Calculations on Cu substituting for Ca in rock-salt CaSe in Fm-3m (1 in 16) with r2SCAN meta-GGA yield a substitution energy of 5.89 eV.
With rigid-ion Morse (force field), we obtain for the (001) face of stishovite (SiO2) (6.7 Å thick layer) a surface energy of 2.60 J/m². In the lab, SiO2 (phase not stated) shows a mean surface energy of 0.287 J/m².
With DFT (PBEsol), we obtain for Ru3Ir5 in Amm2, No. 38 a density of states within about 0.4 eV of the Fermi level of 0.993 states/eV per atom.
With PBE+D3, we obtain for the (010) face of Cd3Zn2Se4Te in Cm, No. 8 (4.3 Å thick layer) (remark: doubtful: it includes the strain energy of another functional's geometry) a surface energy of 0.44 J/m².
With PBE+D3(BJ), we obtain for a sheet of HfTaS2Te2 in P2/m (1 layer) a work function of 4.64 eV.
With MACE-MPA-0+D3(BJ) (machine-learned potential), we obtain for the (110) face of cubic ZnTe (8.7 Å thick layer) a surface energy of 0.40 J/m². In experiments on it, the surface energy is 0.56 J/m² ((110) face, fracture energy, fracture experiments).
With RPBE, we obtain for a neutral Ag-on-In antisite in chalcopyrite AgInSe2 (32-atom host supercell, chemical potentials taken from the elemental phases) (remark: doubtful: it includes the strain energy of another functional's geometry) a defect formation energy of 1.87 eV.
Calculations on PtFeCoNi5 in Immm with DFT (PBEsol) yield a density of states within about 0.4 eV of the Fermi level of 1.141 states/eV per atom, a spin polarisation near the Fermi level of -58.06 %, a largest spin moment on one atom of 2.906 μB and an energy of mixing from PtFeNi6 and PtFeCo6 in the Fm-3m structure of 2.261 meV/atom.